First-principles data

[a tunnelling model on r2SCAN (VASP, relaxed)] Si₀.₅Ge₀.₅ contacted by an amorphous Ti₀.₃₃(Si,Ge)0.67 film containing gallium on germanium site 4 (adjacent to 3 Ti, 2 Ge and 2 Si, sample 3): log base 10 of the area-specific contact resistance in Ω cm² = -9.00
[r2SCAN (VASP, relaxed)] amorphous Ti₀.₅₀(Si,Ge)0.50 contact to Si₀.₅Ge₀.₅ with Si replaced by Se at film site 2 (sample 22, neighbouring atoms 5 Ti, 2 Ge and 1 Si): segregation energy E_seg from the bulk = -2.50 eV, electron SBH shift = 0.0833 eV, volume change on adding the dopant = -0.514 Å³